Calculated properties

At the r2SCAN ΔSCF on r2SCAN+rVV10 geometries level, a surface Y atom (bonded to 5 O, and to Cl of the adsorbate; 1.4 Å below the adsorbate-free surface's top heavy atom) beside reacted MoO2Cl2 (split into ClMoO2 (on O and Y) and Cl (on Y)) on fluorinated bixbyite Y2O3(111) at a bridging F coverage of 3.1 nm⁻² (adsorption density 0.52 nm⁻²) (remark: its lab check passed, but had no case like this; other products may be lower; less sure for a transition metal in a compound) shows an Y 3d5/2 chemical shift referenced to the substrate's own Y 3d5/2 line of 0.47 eV, an initial-state part of BE(Y 3d5/2) − BE(substrate Y 3d5/2) of 0.47 eV and a final-state contribution to the Y 3d5/2 core-level shift relative to the substrate peak of 0.00 eV.